{"compound": "ZrSe2", "space_group": "P4/nmm", "system": "Bi substituting for Se (8-fold site), 1 in 16", "method": "r2SCAN+D3(BJ)+SOC", "substitution energy [eV]": 2.83}
{"compound": "N2H3I3", "space_group": "P2_1/m", "system": "substitutional Ge impurity at the N site (4-fold site), 1-in-8 replacement", "method": "HSE06+D3(BJ)", "remark": "doubtful: it includes the strain energy of another functional's geometry", "substitution energy [eV]": -2.39}
{"compound": "KTlTe2", "space_group": "I4/mcm", "system": "Pb substituting for Tl, 1 in 8", "method": "hybrid DFT (HSE06)", "remark": "doubtful", "substitution energy [eV]": 0.12}
{"compound": "Ti4SnC2Se", "space_group": "P-6m2", "system": "substitutional Hf impurity at the Ti site (site 1 of 2), 1-in-16 replacement", "method": "DFT-PBEsol", "substitution energy [eV]": 0.17}
{"compound": "α-iron(II) molybdate", "space_group": "C2/m", "system": "substitutional Al impurity at the Fe site (site 1 of 2), 1-in-4 replacement", "method": "hybrid DFT (HSE06)", "remark": "doubtful: the cell isn't fully relaxed", "substitution energy [eV]": -2.28}
{"compound": "chalcopyrite InGaSb2", "system": "substitutional Si impurity at the In site, 1-in-8 replacement", "method": "DFT (r2SCAN)", "remark": "doubtful", "substitution energy [eV]": 1.54}
{"compound": "A15 trimolybdenum silicide", "space_group": "Pm-3n", "system": "substitutional Cu impurity at the Si site, 1-in-8 replacement", "method": "DFT (LDA)", "remark": "doubtful: it includes the strain energy of another functional's geometry", "substitution energy [eV]": 1.49}
{"compound": "NbRu2Al", "space_group": "Fm-3m", "system": "substitutional vanadium impurity at the Nb site, 1-in-8 replacement", "method": "r2SCAN+rVV10", "substitution energy [eV]": 0.20}
{"compound": "A15 V3Pd", "space_group": "Pm-3n", "system": "substitutional Pt impurity at the vanadium site, 1-in-24 replacement", "method": "SCAN+rVV10", "remark": "doubtful: it includes the strain energy of another functional's geometry", "substitution energy [eV]": -1.18}
{"compound": "NaPb2O6I", "space_group": "P2_1/c", "system": "substitutional F impurity at the O site (site 3 of 3), 1-in-24 replacement", "method": "r2SCAN+rVV10", "remark": "doubtful: it includes the strain energy of another functional's geometry", "substitution energy [eV]": -0.52}
{"compound": "Cr2WMoC4", "space_group": "Pmm2", "system": "substitutional Ni impurity at the Cr site (site 2 of 2), 1-in-8 replacement", "method": "SevenNet-l3i5 (machine-learned potential)", "substitution energy [eV]": 1.85}
{"compound": "Pd5SnSi", "space_group": "P4/mmm", "system": "Ge substituting for Si, 1 in 4", "method": "r2SCAN-L", "remark": "doubtful: it includes the strain energy of another functional's geometry", "substitution energy [eV]": 0.52}
{"compound": "PtNi3CuAl3", "space_group": "P4mm", "system": "substitutional Rh impurity at the Pt site, 1-in-4 replacement", "method": "hybrid DFT (HSE06)", "remark": "doubtful: it includes the strain energy of another functional's geometry", "substitution energy [eV]": 0.06}
{"compound": "YCuTe2", "space_group": "P2/m", "system": "substitutional P impurity at the Te site (next to 2 Cu), 1-in-16 replacement", "method": "DFT-PBEsol", "remark": "doubtful: it includes the strain energy of another functional's geometry", "substitution energy [eV]": 0.38}
{"compound": "Sc4Rh2PdZn", "space_group": "R-3m", "system": "substitutional Zr impurity at the Sc site (next to 1 Pd, 4 Rh and 3 Zn), 1-in-16 replacement", "method": "SevenNet-l3i5 (machine-learned potential)", "substitution energy [eV]": 0.40}
{"compound": "Hf3TiTe8", "system": "Bi substituting for Te (next to 3 Hf) in a sheet, 1 in 24", "method": "PET-MAD-S 1.6 (machine-learned potential)", "substitution energy [eV]": 1.91}
{"compound": "La3CuSiS7", "space_group": "P6_3", "system": "substitutional In impurity at the Si site, 1-in-4 replacement", "method": "PET-OMat-S (machine-learned potential)", "substitution energy [eV]": 1.38}
{"compound": "NiIn3", "space_group": "P42/mnm", "system": "Pb substituting for In (6-fold site), 1 in 24", "method": "hybrid DFT (HSE06)", "substitution energy [eV]": 0.63}
{"compound": "Sr2Pt3Sn", "space_group": "R-3m", "system": "substitutional Ba impurity at the Sr site, 1-in-8 replacement", "method": "r2SCAN+rVV10", "remark": "doubtful: it includes the strain energy of another functional's geometry", "substitution energy [eV]": 0.33}
{"compound": "moissanite-6H (silicon carbide)", "system": "substitutional Fe impurity at the Si site (site 3 of 3), 1-in-24 replacement", "method": "DFT-PBEsol", "substitution energy [eV]": 3.55}
{"compound": "CaCo2BP", "space_group": "I4mm", "system": "Pd substituting for Co, 1 in 10", "method": "SevenNet-0 (machine-learned potential)", "substitution energy [eV]": 0.39}
{"compound": "Cs2PbZn2S4", "space_group": "C2/m", "system": "substitutional Te impurity at the S site (3-fold site), 1-in-12 replacement", "method": "DFT-PBEsol", "substitution energy [eV]": 0.74}
{"compound": "SrCaBi6", "space_group": "P4/mmm", "system": "substitutional Cd impurity at the Bi site (next to 8 Bi and 4 Sr), 1-in-24 replacement", "method": "hybrid DFT (HSE06)", "remark": "doubtful: it includes the strain energy of another functional's geometry", "substitution energy [eV]": 0.13}
{"compound": "CdHgSSe", "space_group": "P3m1", "system": "substitutional I impurity at the S site (next to 4 Cd), 1-in-9 replacement", "method": "r2SCAN+rVV10", "substitution energy [eV]": 0.78}
{"compound": "GeSiO4", "space_group": "Cmmm", "system": "substitutional H impurity at the O site (next to 1 Ge and 2 Si), 1-in-16 replacement", "method": "hybrid DFT (HSE06)", "remark": "doubtful: it includes the strain energy of another functional's geometry", "substitution energy [eV]": 6.75}
{"compound": "TiNiAl5", "space_group": "R3m", "system": "substitutional Ta impurity at the Ti site, 1-in-4 replacement", "method": "hybrid DFT (HSE06)", "remark": "doubtful: it includes the strain energy of another functional's geometry", "substitution energy [eV]": 0.04}
{"compound": "Zr4NbAu3", "space_group": "P4/mmm", "system": "substitutional Pd impurity at the Au site (8-fold site), 1-in-12 replacement", "method": "r2SCAN-L", "remark": "doubtful: it includes the strain energy of another functional's geometry", "substitution energy [eV]": -0.16}
{"compound": "vanadium", "space_group": "Im-3m", "system": "substitutional Bi, 1-in-32 replacement", "method": "hybrid DFT (HSE06)", "substitution energy [eV]": -0.38}
{"compound": "Sc2Ru3Ni", "space_group": "R-3m", "system": "Mn substituting for Sc, 1 in 8", "method": "DFT-PBEsol", "substitution energy [eV]": 2.22}
{"compound": "lithium cuprate", "space_group": "C2/m", "system": "substitutional N impurity at the O site, 1-in-12 replacement", "method": "SevenNet-l3i5 (machine-learned potential)", "substitution energy [eV]": 3.74}
{"compound": "NbIr", "space_group": "P4/mmm", "system": "Ti substituting for Nb, 1 in 16", "method": "DFT (r2SCAN)", "substitution energy [eV]": -0.50}
{"compound": "LiRaAgAs2", "space_group": "I-4m2", "system": "substitutional Sb impurity at the As site, 1-in-10 replacement", "method": "PET-MAD-S 1.6 (machine-learned potential)", "substitution energy [eV]": 0.26}